formula, symmetry, system, method, result
Nb₄Mo₂Co₇, R3m, -, DFT (PBEsol), DOS within ~0.4 eV of E_F 1.250 states/eV per atom; spin polarization near the Fermi level -3.21 %; maximum local spin moment 0.717 Bohr magnetons
Au₂Sn, Fm3̄m, -, PET-OMat-S (machine-learned potential), longitudinal acoustic velocity (polycrystalline average) 2.513 km/s; transverse wave speed c_T in a polycrystalline solid 0.763 km/s; elastic Debye temperature θ_D 91.11 K
IrPd, I4₁/amd, -, DFT (PBEsol), lowest zone-center optical phonon frequency (negative if imaginary) 140.0 1/cm
rhombohedral Ba₂BiTaO₆, -, under 4 GPa pressure, DFT (PBEsol), V/N 15.2 Å³ per atom